Computed values

- gaseous bis(acetylacetonato)zinc (Zn(acac)2), O atom (bonded to C and Zn; one of 4 alike), isolated molecule: r²SCAN on r²SCAN+rVV10 geometries Bader charge of O (ground state) -1.21 e, Bader charge of O (with the core hole, counting its charge) -0.71 e